Calculated properties

Crystal & Space group & Case & Functional & Remark & Result \\
\hline
IrTi₂N & R3̄m, rhombohedral & - & DFT-r2SCAN & - & intrinsic resistivity at 300 K 27 μΩ-cm \\
Ag₇CuGe & Imm2, orthorhombic & - & SevenNet-0 (machine-learned potential) & - & formation energy from the elements 0.1 eV per atom \\
BaSrO4 & Cmmm & +1% biaxial strain in the (100) plane, other dimensions held & DFT-r2SCAN & doubtful: two programs disagree under PBEsol & low-frequency dielectric constant 22 \\
In₂La₄CaSrN₂ & I4/mmm, tetragonal & - & DFT-r2SCAN & - & density of states within about 0.4 eV of the Fermi energy 0.462 states/eV per atom; maximum phonon frequency at Γ (simulation cell) 372.3 cm-1 \\
MgCd₄S₄Se & R3m, rhombohedral & (112̄0) biaxial strain, ε = +2.4% & DFT-PBEsol & - & lowest zone-center optical phonon frequency (negative if imaginary) 29.23 cm-1 \\
Y3HfCu2 & P4/mmm & - & PET-OMat-S (machine-learned potential) & - & formation energy from the elements -0.1 eV per atom \\
Bi₃SbO₂S₄ & Cm, monoclinic & - & DFT-r2SCAN & - & low-frequency dielectric constant 91 \\
Sc4S & R-3m & - & DFT-HSE06 & - & formation energy from the elements -0.8 eV per atom \\